Computed values

## SnBa₂Te₂Se₂ [#11]
r²SCAN+rVV10 shifted to the HSE06 gap results
theoretical onset–gap separation (E_onset − E_gap): 0.30 eV
direct absorption edge (α = 10 μm⁻¹): 2.50 eV
linear absorption coefficient (direct transitions, 589 nm): 1.3 per μm
maximum theoretical PV efficiency for a 0.5-micrometer-thick absorber (direct absorption only): 20.7 %

## BaP3 [P21/c]
r²SCAN+rVV10 shifted to the HSE06 gap results
theoretical onset–gap separation (E_onset − E_gap): 0.23 eV
direct absorption edge (α = 10 μm⁻¹): 2.50 eV
linear absorption coefficient (direct transitions, 589 nm): 0.00 per μm
maximum theoretical PV efficiency for a 0.5-micrometer-thick absorber (direct absorption only): 15.9 %

## HgCsBr₃ [#15]
r²SCAN+rVV10 shifted to the HSE06 gap results
theoretical onset–gap separation (E_onset − E_gap): 0.47 eV
direct absorption edge (α = 10 μm⁻¹): 3.04 eV
linear absorption coefficient (direct transitions, 589 nm): 0.00 per μm
maximum theoretical PV efficiency for a 0.5-micrometer-thick absorber (direct absorption only): 10.4 %

## K3AcNp2Te6 [C2/m]
r²SCAN+rVV10 shifted to the HSE06 gap results
theoretical onset–gap separation (E_onset − E_gap): 0.54 eV
direct absorption edge (α = 10 μm⁻¹): 2.42 eV
linear absorption coefficient (direct transitions, 589 nm): 0.70 per μm
maximum theoretical PV efficiency for a 0.5-micrometer-thick absorber (direct absorption only): 14.1 %

## C₁₅H₁₅F₂N₃O₄S [#2]
r²SCAN+rVV10 shifted to the HSE06 gap results
theoretical onset–gap separation (E_onset − E_gap): 0.03 eV
direct absorption edge (α = 10 μm⁻¹): 2.95 eV
linear absorption coefficient (direct transitions, 589 nm): 0.00 per μm
maximum theoretical PV efficiency for a 0.5-micrometer-thick absorber (direct absorption only): 4.7 %

## K2TbErTe4 [P2/m]
r²SCAN+rVV10 shifted to the HSE06 gap results
remark: 4f levels left out
theoretical onset–gap separation (E_onset − E_gap): 0.97 eV
direct absorption edge (α = 10 μm⁻¹): 2.95 eV
linear absorption coefficient (direct transitions, 589 nm): 0.022 per μm
maximum theoretical PV efficiency for a 0.5-micrometer-thick absorber (direct absorption only): 4.8 %

## Ac₂NSeBr [#12]
r²SCAN+rVV10 shifted to the HSE06 gap results
theoretical onset–gap separation (E_onset − E_gap): 0.83 eV
direct absorption edge (α = 10 μm⁻¹): 3.36 eV
linear absorption coefficient (direct transitions, 589 nm): 0.00 per μm
maximum theoretical PV efficiency for a 0.5-micrometer-thick absorber (direct absorption only): 5.1 %

## ScK₃Sb₂Se₆ [#12]
r²SCAN+rVV10 shifted to the HSE06 gap results
theoretical onset–gap separation (E_onset − E_gap): 0.44 eV
direct absorption edge (α = 10 μm⁻¹): 2.28 eV
linear absorption coefficient (direct transitions, 589 nm): 0.012 per μm
maximum theoretical PV efficiency for a 0.5-micrometer-thick absorber (direct absorption only): 13.8 %

## Cr₂Ag₂GeS₆ [#12]
r²SCAN shifted to the HSE06 gap results
theoretical onset–gap separation (E_onset − E_gap): 0.25 eV
direct absorption edge (α = 10 μm⁻¹): 2.84 eV
linear absorption coefficient (direct transitions, 589 nm): 0.00 per μm
maximum theoretical PV efficiency for a 0.5-micrometer-thick absorber (direct absorption only): 14.0 %

## ZrHfBiO₆ [#35]
r²SCAN shifted to the HSE06 gap results
theoretical onset–gap separation (E_onset − E_gap): 0.36 eV
direct absorption edge (α = 10 μm⁻¹): 3.41 eV
linear absorption coefficient (direct transitions, 589 nm): 3.7 per μm
maximum theoretical PV efficiency for a 0.5-micrometer-thick absorber (direct absorption only): 18.6 %

## Au₂SiS₃ [#36]
r²SCAN+rVV10 shifted to the HSE06 gap results
theoretical onset–gap separation (E_onset − E_gap): 0.51 eV
direct absorption edge (α = 10 μm⁻¹): 3.19 eV
linear absorption coefficient (direct transitions, 589 nm): 0.00 per μm
maximum theoretical PV efficiency for a 0.5-micrometer-thick absorber (direct absorption only): 10.6 %

## BaSn2I6 [R-3m]
r²SCAN+rVV10 shifted to the HSE06 gap results
theoretical onset–gap separation (E_onset − E_gap): 0.46 eV
direct absorption edge (α = 10 μm⁻¹): 3.44 eV
linear absorption coefficient (direct transitions, 589 nm): 0.00 per μm
maximum theoretical PV efficiency for a 0.5-micrometer-thick absorber (direct absorption only): 7.2 %